r2SCAN meta-GGA gives IrNiTi2 [I4/mmm] a magnetic moment of 0.0 Bohr magnetons per atom.
DFT (PBE) gives Cr3AlO6 [R3] a magnetic moment of 0.3 Bohr magnetons per atom.